DFT results

Calculations on In$_3$Al$_2$AsP$_4$ (Cm) with DFT (PBE) yield an average distance from As to its 4 nearest neighbors of 2.537 Å and an average distance from P to its 4 nearest neighbors of 2.517 Å.